Computed values

Interstitial phosphorus (P$_{\mathrm{i}}$) in hexagonal boron nitride was studied in hybrid DFT (HSE06) (remark: a lower state may be missing; this method missed its lab check on levels), where its 0–0 transition energy for hole capture starting from charge state -1 equals 2.79 eV, its E$_{rel}$ (h⁺ capture at q = -1) equals 0.70 eV, its ⟨ħω⟩ (h⁺ capture, initial q = -1) equals 101 meV, its Huang–Rhys factor (lower bound) for hole capture in the -1 charge state equals 7.0, its classical activation barrier to radiationless hole capture at a centre of charge -1 equals 1.55 eV and its PL peak position for radiative hole capture by the -1 charge state equals 2.09 eV.
a 5-atom Mo cluster on TiN(111), with a full layer of NH in the places of the next N (unreacted with the surface) was studied in DFT (PBEsol) (remark: the same calculation in r2SCAN+rVV10 missed its lab check; rests on an intact structure that is metastable against reacting with the surface; an idealized termination), where its energy of the heaped or upright form less the flat-lying form equals -3.95 eV.
H_i in a-In-Ga-Zn-O (In:Ga:Zn = 1:1:2) (162-atom sample no. 4, Fermi level at the conduction band minimum, against ½H2) was studied in DD-PBE0 (remark: a learned potential made the glass; the activation energy is too high, to judge by measurements), where its E$_f$ + E$_m$ (lowest formation energy, long-range migration barrier), q = +1 equals 0.68 eV.
Within rev-vdW-DF2, C15 ScAl$_2$ is found to have a ΔE$_f$ of -0.50 eV atom⁻¹. Experiment gives it a formation enthalpy of -141.6 kJ/mol, or -0.4892 eV/atom (reaction calorimetry).
the gas-phase reaction Si(CH3)3(NHSi(CH3)3) + Si(OH)3(Si(OH)3) → Si(CH3)3(Si(OH)3) + Si(CH3)3(NHSi(OH)3) (second reactant: a molecular model of an oxygen vacancy, which is an Si-Si bond; surface modeled: silica) was studied in transition-state theory with Eckart tunneling on PW6B95-D3(BJ)//ωB97X-D3(BJ) (remark: not checked against measurements), where its log₁₀[k$_∞$(100 °C)/(cm³ molec⁻¹ s⁻¹)] equals -33.8, its log₁₀[k$_∞$(200 °C)/(cm³ molec⁻¹ s⁻¹)] equals -30.6, its log₁₀[k$_∞$(300 °C)/(cm³ molec⁻¹ s⁻¹)] equals -28.6 and its log₁₀[k$_∞$(400 °C)/(cm³ molec⁻¹ s⁻¹)] equals -27.1.
The (110) antiphase boundary in gallium(III) arsenide (#216) (after sliding sideways from the ideal structure, under 3% compressive strain along the plane's normal, counting the work against that constant stress, repeated every 29 Å) was studied in TASK on r²SCAN geometries (remark: not checked against measurements), where its theoretical band gap of the perfect crystal equals 1.693 eV.
Within optB88-vdW//rev-vdW-DF2, the elementary step SiFI3* + * → SiFI2* + I* on CoSi2(111) with Si termination (remark: not checked against measurements) is found to have a ΔE of reaction with adsorbates at infinite separation of -1.18 eV.
Oxygen-site tellurium (TeO) in alpha-quartz silicon dioxide (net spin 1 μB at charge +3 and 2 μB at charge +2) was studied in DFT (r2SCAN) (remark: it has rearranged away from the named sites; an unsure charge correction; one charge would lose its carrier to a band; this method missed its lab check), where its E(2+/3+) - E$_{VBM}$ equals -0.27 eV and its E$_{CBM}$ - E(2+/3+) equals 6.88 eV.
Within rev-vdW-DF2//r²SCAN+rVV10, pyridine adsorbed on bare In0.5Ga0.5As(110) (coverage 0.69 per nm², intact) (remark: the same calculation in r2SCAN+rVV10 missed its lab check; the alloy is an ordered stand-in) is found to have an E$_{ad}$ (negative values indicate attraction to the surface) of -1.11 eV.
Within DFT (r2SCAN), a Zn atom (neighbours O at 1.91, 1.98, 1.99 and 2.32 Å; nearest metal Ga at 2.91 Å; 4.74 Å from the defect) at an O vacancy holding one H (charge 0; as H on metal; the missing O was bonded to 2 In, 1 Ga and 1 Zn; nearest metals In at 2.0 Å, In at 2.0 Å, In at 2.6 Å, In at 3.3 Å and Ga at 3.5 Å) in amorphous In-Ga-Zn-O (In:Ga:Zn = 5:1:3) (remark: not checked against measurements; a learned potential made the glass; the structure isn't a minimum in HSE06; it may ionize in a larger cell; the isotropic part lacks core polarization; this form is never the stable one in HSE06) is found to have a Fermi contact term a$_{iso}$ for ⁶⁷Zn of 40.6 MHz, a ⁶⁷Zn hyperfine principal value (smallest in magnitude) of 40.0 MHz, a principal value of A(⁶⁷Zn) with the second-largest magnitude of 40.0 MHz and a ⁶⁷Zn HFC tensor principal value of greatest magnitude of 41.7 MHz.
the dipolar dissociation (DD) channel e⁻ + VO$_2$(OH) → [OH]⁻ + [VO$_2$]⁺ + e⁻ (gas phase) was studied in r²SCAN-D4//ωB97X-D3(BJ) (remark: not checked against measurements), where its thermochemical threshold at 0 K equals 11.67 eV.
Interstitial H paired with F sitting off-centre in the Al vacancy in aluminium (#225) (108-site supercell, 2.15 Å apart, sharing 1 host neighbour, F beside 3 Al, H beside 3 Al) was studied in RPBE on rescaled r²SCAN geometries (remark: not checked against measurements; takes r2SCAN's k-mesh correction, which is too large for this functional; may include binding to the vacancy beside F; the interaction reaches far, so further shells and periodic images may matter), where its binding energy (positive for attraction) equals 0.271 eV.
Within r²SCAN+rVV10, (cyclopentadienyl)trimethoxohafnium adsorbed on a full inhibitor layer of bis(dimethylamino)dimethylsilane (bound by SiMe2(NMe2)2 + H* → SiC4H12N* + C2H7N; 1.7 per nm²), less one molecule per cell, on amorphous HfO$_2$ with 6.7 OH/nm² (1.19 nm² cell) (remark: not checked against measurements; one patch of a glass that a learned potential made) is found to have an adsorption energy of the intact molecule, negative when bound of -2.04 eV.
Within r²SCAN ΔSCF on r²SCAN+rVV10 geometries, an N atom (bonded to 2 C and Zr; one of 2 alike) of intact adsorbed Zr(NMe2)4 on bare NiAl(110) (coverage 1.08 per nm²) (remark: not checked against measurements) is found to have an initial-state part of the N 1s shift (relative to N bonded to 2 C and Zr in gaseous Zr(NMe2)4, after adding the adsorbate-free surface's work function) of 1.65 eV.
Within DFT (r2SCAN), wurtzite GaN with Ca on 8.33% of the cation sites and Ti on 8.33% of the cation sites ((0001) film at +2% biaxial strain, one quasi-random Ga40Ca4Ti4N48 cell) (remark: not checked against measurements) is found to have an ε$_{11}$^S (static, ⊥ c) of 11.48 and a static dielectric constant along c at fixed strain of 13.40.
A Zn atom (bonded to 4 O; 3.51 Å from the defect) at an O vacancy (charge +2; the missing O was bonded to 2 In and 2 Zn; nearest metals In at 2.2 Å, Zn at 2.5 Å, Zn at 2.5 Å, In at 2.7 Å and In at 3.2 Å) in amorphous In-Zn-O with In:Zn = 1:3 was studied in HSE06 on r²SCAN geometries (remark: such values missed their lab check; a learned potential made the glass), where its QCC C_Q for Zn-67 equals 21.3 MHz.